Calculated properties

1. yttrium silver tin telluride YAgSnTe3 (P21/m), (010) face, slab thickness = 8.5 Å: GGA-PBEsol surface energy 0.4 J m-2
2. bismuth indium selenide Bi3InSe6 (Cmc21), (100) face, slab thickness = 11.5 Å: HSE06 hybrid DFT surface energy 0.2 J m-2
3. Sr-In compound SrIn8 (I4/mmm), (100) face, slab thickness = 4.9 Å: BEEF-vdW (remark: doubtful: it includes the strain energy of another functional's geometry) surface energy 0.5 J m-2
4. Al2BP2As (P3m1), (11-20) face, slab thickness = 9.2 Å: r2SCAN meta-GGA surface energy 0.9 J m-2
5. La5P4S (I4/mmm), (110) surface, 11.9 Å film: GGA-PBEsol surface energy 0.7 J m-2
6. Heusler HfNi2Al (Fm-3m), (110) face, slab thickness = 4.3 Å: GGA-PBEsol surface energy 1.9 J m-2
7. CrB-type ScGa, (100) face, slab thickness = 4.0 Å: HSE06 hybrid DFT (remark: doubtful: it includes the strain energy of another functional's geometry) surface energy 1.6 J m-2
8. magnesium cadmium mercury selenide Mg2CdHgSe4 (P3m1), (11-20) face, slab thickness = 10.7 Å: DFT-LDA (remark: doubtful: it includes the strain energy of another functional's geometry) surface energy 0.5 J m-2
9. Mn-Fe-Al compound MnFeAl2 (Fm-3m), (110) face, slab thickness = 4.1 Å: MACE-MPA-0 (machine-learned potential) surface energy 1.6 J m-2
10. Ag-Ga-Al compound Ag2GaAl6 (C2/m), (100) face, slab thickness = 8.5 Å: GGA-PBEsol surface energy 1.1 J m-2
11. Y-Rh-Ni-Al compound Y2RhNiAl (Imm2), (100) face, slab thickness = 6.2 Å: PET-OMat-S (machine-learned potential) surface energy 1.3 J m-2
12. Zr-Fe-Pd compound Zr2FePd (P4/mmm), (110) face, slab thickness = 6.8 Å: GGA-PBEsol surface energy 1.7 J m-2
13. Ti3Ni (Cmcm), (001) surface, 4.1 Å film: r2SCAN meta-GGA surface energy 2.0 J m-2
14. Ba6Pt2Au (P-31m), (10-10) surface, 6.8 Å film: PET-MAD-S 1.6 (machine-learned potential) surface energy 0.6 J m-2
15. Ni-Au-Cu compound Ni2AuCu8 (C2/m), (001) face, slab thickness = 5.5 Å: r2SCAN+rVV10 (remark: doubtful: it includes the strain energy of another functional's geometry) surface energy 2.5 J m-2
16. NiAs-type MgTe (P63/mmc), (11-20) surface, 8.4 Å film: DFT-LDA (remark: doubtful: it includes the strain energy of another functional's geometry) surface energy 0.5 J m-2
17. Cd5STe4 (I-4m2), (100) face, slab thickness = 4.5 Å: GGA-PBEsol surface energy 0.2 J m-2
18. Nb2MoGa2 (P4/mbm), (101) surface, 10.9 Å film: HISS (remark: doubtful: it includes the strain energy of another functional's geometry) surface energy 2.7 J m-2
19. Nb-Ru-Co-Al compound NbRu3Co2Al4 (P4mm), (110) face, slab thickness = 6.4 Å: MACE-MPA-0 (machine-learned potential) surface energy 2.0 J m-2
20. Ta4TiC5 (Immm), (001) surface, 7.8 Å film: PET-OMat-S (machine-learned potential) surface energy 3.0 J m-2
21. InGaNAs (Pmc21), (110) face, slab thickness = 9.9 Å: GGA-PBEsol surface energy 0.7 J m-2
22. cubic Rb3Bi, (110) face, slab thickness = 9.5 Å: AM05 surface energy 0.3 J m-2
23. Hf3NbC2Si2 (P3m1), (11-20) face, slab thickness = 4.8 Å: optB88-vdW (remark: doubtful: it includes the strain energy of another functional's geometry) surface energy 2.5 J m-2
24. PbSn2S2Se (Cmc21), (110) surface, 5.7 Å film: HSE06 hybrid DFT surface energy 0.0 J m-2